Calculated properties

At the r²SCAN+rVV10 level, tricarbonyl(cycloheptatriene)molybdenum adsorbed on a full inhibitor layer of acetylacetone (enol) (bound by Hacac → C5H7O2* + ½ H2; 3.3 per nm²), less one molecule per cell, on bare Mo(110) surface (1.54 nm² cell) shows a shortest distance from the molecule's O to the surface's Mo of 2.09 Å, a shortest distance from the molecule's C to the surface's Mo of 2.15 Å, a z(Mo, precursor) − z(top heavy atom, undisturbed layer) of -0.4 Å and a Bader charge of the adsorbate of -1.70 e.